DFT results

formula & symmetry & method & polycrystalline transverse sound velocity [km s⁻¹] & Debye temperature derived from elastic moduli [K] \\
\hline
monoclinic H4Rb4SSe2Te & Cm, #8 & HSE12s & 1.227 & 130.4 \\
tetragonal Al$_{3}$AsSb$_{2}$ & #119 & DFT-PBEsol & 2.772 & 305.9 \\
cubic Co$_{4}$Mn$_{3}$Fe & #229 & PET-OMat-S (machine-learned potential) & 3.440 & 500.6 \\
monoclinic Mg$_{2}$SiGeO$_{6}$ & #12 & DFT-PBEsol & 4.479 & 724.0 \\